{"compound": "hydroxylated α-cristobalite SiO2(101) (single silanols, 4.9 OH/nm²)", "system": "band of the bend of CH bonded to two C (the 5th highest in wavenumber of 8 such; one mode per cell) at the reacting site after the step O-H* + SiPh(OMe)3 → O-SiPh(OMe)2* + MeOH, 1.6 nm² cell", "method": "GGA-PBEsol", "remark": "not checked against measurements; another conformer than in r2SCAN+rVV10; the product may have lower forms", "infrared intensity I_⊥ (per cell, field perpendicular to the surface plane) [km/mol]": 0.2}